{"formula": "α-quartz silica", "sg": "P3221, no. 154", "case": "interstitial Pt atom, charge -1, spin 1/2, about C1 symmetry, nucleus: O with 2 Si at 1.61 Å, 2.81 Å from the atom with the most spin", "xc": "HSE06", "remark": "this charge is never the stable one", "principal component of A(¹⁷O) with the smallest absolute value [MHz]": -7.84, "¹⁷O principal hyperfine coupling constant (middle by magnitude) [MHz]": -8.00, "largest-magnitude principal value of the ¹⁷O hyperfine tensor [MHz]": -11.7, "core correction A1c to the ¹⁷O Fermi-contact hyperfine coupling [MHz]": 0.61}